Calculated properties

1. a-In-Zn-O (cation ratio In:Zn = 1:5), Zn atom (with a share of the trapped electrons; neighbours O at 1.96, 2.02 and 2.04 Å; nearest metal In at 2.55 Å; 2.52 Å from the defect) at an O vacancy holding one H (charge -1; as H on metal; the missing O was bonded to 4 Zn; nearest metals Zn at 1.9 Å, Zn at 1.9 Å, Zn at 2.0 Å, Zn at 2.5 Å and In at 3.0 Å): r²SCAN (remark: such values missed their lab check; a learned potential made the glass; it may ionize in a larger cell; metals trap two of the electrons, and in HSE06 such forms are almost never as stable as charge +1) C_Q (e²qQ/h) of ⁶⁷Zn -17.9 MHz, quadrupole asymmetry parameter η 0.56
2. a-Ga-Zn-O (cation ratio Ga:Zn = 1:5), Zn atom (with a share of the trapped electrons; neighbours O at 1.92 and 1.95 Å; nearest metal Zn at 2.48 Å; 1.55 Å from the defect) at an O vacancy (charge 0; the missing O was bonded to 4 Zn; nearest metals Zn at 1.5 Å, Zn at 1.5 Å, Zn at 1.9 Å, Zn at 2.4 Å and Zn at 3.4 Å): r²SCAN (remark: such values missed their lab check; a learned potential made the glass) C_Q (e²qQ/h) of ⁶⁷Zn 45.9 MHz, quadrupole asymmetry parameter η 0.20
3. amorphous In-Ga-Zn-O (In:Ga:Zn = 3:1:2), Zn atom (bonded to 4 O; 3.17 Å from the defect) at an O vacancy holding one H (charge -1; as H on metal; the missing O was bonded to 1 In and 2 Zn; nearest metals Zn at 1.8 Å, Zn at 2.0 Å, In at 2.1 Å, In at 3.3 Å and Ga at 3.4 Å): LAK on r²SCAN geometries (remark: such values missed their lab check; a learned potential made the glass; it may ionize in a larger cell; metals trap two of the electrons, and in HSE06 such forms are almost never as stable as charge +1) C_Q (e²qQ/h) of ⁶⁷Zn -30.6 MHz
4. amorphous In-Ga-Zn-O (In:Ga:Zn = 1:1:4), Zn atom (bonded to 4 O; to 5 O without the defect; 2.57 Å from the defect) at an O vacancy holding two H (charge 0; as two H on metals; the missing O was bonded to 1 In, 1 Ga and 2 Zn; nearest metals Ga at 1.8 Å, Zn at 2.1 Å, In at 2.4 Å, Zn at 2.6 Å and Ga at 3.3 Å): LAK on r²SCAN geometries (remark: such values missed their lab check; a learned potential made the glass) C_Q (e²qQ/h) of ⁶⁷Zn 20.9 MHz